PBEsol gives BeCdSSe (space group Pmm2, no. 25) a S-wave velocity of the polycrystalline material of 2.482 km s⁻¹ and an elastic-constant Debye temperature T_D of 302.6 K.
MS-B86bl gives AlBNAs (space group Pmm2, no. 25) a volume of 12.3 A^3/atom.
AM05 gives NiAu2 (space group I4/mmm, no. 139) a volume of 14.7 A^3/atom.
PET-OMAD-S (machine-learned potential) gives NbZrTa2Si2 (space group I4mm, no. 107) a lowest Γ-point phonon frequency excluding acoustic modes (imaginary reported as negative) of 122.5 cm-1.
PBEsol gives RuPtP (space group F-43m, no. 216) a C44 of 60.28 GPa, an intraband plasma frequency ω_p (isotropic average) of 6.882 eV, a direction-averaged resistivity scaling figure of merit (ρ_0λ) of 9.294 10⁻¹⁶ Ω m², a Poisson's ratio ν_H in the Hill approximation of 0.329, a longitudinal sound velocity v_l (polycrystalline) of 5.590 km s⁻¹ and a S-wave velocity of the polycrystalline material of 2.822 km s⁻¹.
PET-OMat-S (machine-learned potential) gives ordered Sc0.25Ga0.25Al0.5N (space group Pm, no. 6) (-1.5% equibiaxial strain in (100)) a strain-induced change in total energy of 5.632 meV/atom and an average in-plane stress (tensile positive) of -5.154 GPa.
PBEsol predicts that MgZn3S2Se2 (space group Amm2) has a ΔH_f of -0.87 eV per atom.
PBEsol predicts that SnPb2Se3 (space group P-3m1, no. 164) (remark: without LO-TO splitting) has a top zone-centre optical mode of 154 cm-1.